DFT results

* a-SiO2 slab carrying 1.4 free OH per nm² of surface, etch step (*O)3Si(OH) + HF(g) + HF(g) → (*O)2SiF(OH) + *OH + HF(g) (HF breaking the Si-O back bond, with a second HF as the proton's relay), scission of the 1.66 Å bond at the Si with starting Si-O bonds of 1.62, 1.64, 1.64 and 1.66 Å, in-plane cell area 1.45 nm²: r2SCAN+rVV10 (remark: one patch of a glass that a learned potential made; one site of one small amorphous model; other bonds change too; the surface is metastable, as it has a lower form) zero-point correction to the activation barrier (from the adsorbed state) -0.08 eV, zero-point correction to the transition-state energy (relative to the separated reactants) 0.10 eV, zero-point correction to the reaction energy (from the separated reactants to the separated products) 0.13 eV
* Si(111), with one H on each top Si atom, etch step (*Si)SiHF2 + H2O(g) → *SiH + SiHF2(OH)(g) (H2O breaking the last Si-Si back bond), 1.15 nm² cell: r2SCAN+rVV10 zero-point correction to the activation barrier (from the adsorbed state) -0.06 eV, zero-point correction to the transition-state energy (relative to the separated reactants) -0.01 eV, zero-point correction to the adsorption energy before reaction 0.05 eV, zero-point correction to the reaction energy (from the separated reactants to the separated products) -0.01 eV